Simulation summary

According to HSE06, Al-site Hf near the a-HfO₂/a-Al₂O₃ interface (0.4 Å into the amorphous Al2O3 from interface 1, at a site bonded to 5 O) (remark: one site in one model; not converged with the cell's size; this method missed its lab check; includes rebonding) has an E − EV of amorphous HfO₂ for the vertical 0 → +1 transition of 2.54 eV, a Franck-Condon relaxation energy in charge state +1 after the vertical transition from 0 of 1.91 eV and a mass-weighted atomic displacement on charge capture or emission, ΔQ (+1/0) of 8.2 amu^½ Å.